Calculated properties

Within r2SCAN+rVV10, triclinic C12H12CuN2O2S [P-1] is found to have a net magnetization of 0.00 μB/atom. Within r2SCAN, tetragonal Th2Ga [I4/mcm] is found to have a zz component of the Th electric-field-gradient tensor in its principal axis system of -46.5 ×10²¹ V/m², an EFG asymmetry (Th) of 0.19, an absolute value of eQV_zz/h at the thorium nucleus of 3500 MHz, a highest-frequency Th NQR line of 1042 MHz, a zz component of the Ga electric-field-gradient tensor in its principal axis system of 6.47 ×10²¹ V/m² and an EFG asymmetry (Ga) of 0.00. Y2Cu4Ge3Si [P-4m2] was studied in r2SCAN, where its minimum Cu–Ge interatomic distance equals 2.36 Å, its minimum Cu–Si interatomic distance equals 2.41 Å and its minimum Y–Ge interatomic distance equals 3.09 Å. FePd12Sb3 [P4/mmm] was studied in r2SCAN, where its saturation magnetic polarisation J_s equals 0.19 T and its spin polarization P at the Fermi energy equals -39 %. monoclinic thallium selenite [C2/m] was studied in r2SCAN+rVV10, where its m*_e (∥ layers) equals 0.52 mₑ, its density of states effective mass for electrons equals 0.99 mₑ, its conduction-band effective DOS at 300 K equals 2.5e+19 per cm³, its E_CB2 − E_CB1 equals 0.17 eV, its hole mass equals 1.5 mₑ and its in-plane hole effective mass m*_h,∥ equals 1.3 mₑ. Within r2SCAN+rVV10, orthorhombic K2NaAgSe2 [Ibam] is found to have an average atomic basin volume of potassium from Bader analysis of 22.6 Å³, an average atomic basin volume of sodium from Bader analysis of 9.4 Å³, an average atomic basin volume of silver from Bader analysis of 22.1 Å³ and an average atomic basin volume of selenium from Bader analysis of 41.5 Å³. Within r2SCAN+rVV10, tetragonal NaLiCu2I4 [I-42m] is found to have an average volume per atom of 31.4 Å³ per atom. Within r2SCAN, SrCa3N2Br2 [Pm] is found to have an energy separation between the two highest valence bands of 0.00 eV. orthorhombic NbVAu [Fmm2] was studied in r2SCAN, where its worst-axis ρ_0λ equals 18.3 ×10⁻¹⁶ Ω m². monoclinic KGeWO5 [C2/c] was studied in r2SCAN+U, where its net magnetization equals 0.00 μB/atom. Within HSE06, trigonal CsRbPuBr6 [P-31c] is found to have a computed E_g^dir of 2.20 eV. Within r2SCAN+U, rhombohedral Cd2Ga3CrO8 [R-3m] is found to have a minimum Ga–O interatomic distance of 2.01 Å, a minimum Cr–O interatomic distance of 2.02 Å and a minimum Cd–O interatomic distance of 2.14 Å. Within r2SCAN, orthorhombic LiGeNbO5 [Pnma] is found to have an absolute value of eQV_zz/h at the germanium nucleus of 12.5 MHz, a highest-frequency Ge NQR line of 2.08 MHz, a zz component of the Nb electric-field-gradient tensor in its principal axis system of 4.41 ×10²¹ V/m², an EFG asymmetry (Nb) of 0.31, an absolute value of eQV_zz/h at the niobium nucleus of 34.1 MHz and a highest-frequency Nb NQR line of 5.64 MHz. orthorhombic Ca2LaMg2 [Cmcm] was studied in r2SCAN, where its net magnetization equals 0.05 μB/atom. Within r2SCAN+SOC, monoclinic CaSb2F12 [C2] is found to have a magnitude of the valence-band spin splitting of 0.00 meV and an energy separation of the spin-split conduction bands of 0.00 meV. monoclinic lithium azide [C2/m] was studied in r2SCAN shifted to the HSE06 gap, where its refractive index in the long-wavelength limit equals 1.89, its high-frequency dielectric constant equals 3.57, its real part of the complex refractive index at 589 nm equals 1.94, its double refraction at long wavelengths equals 1.048, its birefringence at a wavelength of 589 nm equals 1.137 and its optical absorption edge at 1 μm⁻¹ (direct transitions only) equals 5.52 eV. Within r2SCAN+U, trigonal LiZnVF6 [P321] is found to have a mean local plus induced spin moment per V atom of 2 Bohr magnetons. trigonal NaTcF6 [P312] was studied in HSE06, where its computed E_g^dir equals 2.12 eV. Within HSE06, hexagonal WMo3Te4S4 [P-6m2] is found to have a computed fundamental gap including spin–orbit effects of 0.00 eV. Within r2SCAN, tetragonal FeCoPt6 [P4/mmm] is found to have a density of electronic states at ε_F of 0.82 per eV per atom. tetragonal CaPd3P [P4/nmm] was studied in r2SCAN, where its density of electronic states at ε_F equals 0.44 per eV per atom. orthorhombic RhPt2 [Cmcm] was studied in r2SCAN, where its D(E_F) with spin-orbit interaction equals 1.30 per eV per atom and its E_coh with spin-orbit coupling equals 5.21 eV per atom. Within r2SCAN, tetragonal Ti2PdCu3Al2 [P-4m2] is found to have a compression modulus of 155 GPa. Within r2SCAN+SOC, RbAs4O6I [P6/mmm] is found to have a magnitude of the valence-band spin splitting of 0.00 meV, a valence-band spin-splitting coefficient α of 0.00 eV Å, an energy separation of the spin-split conduction bands of 0.00 meV and a k-linear conduction-band spin-splitting coefficient of 0.00 eV Å.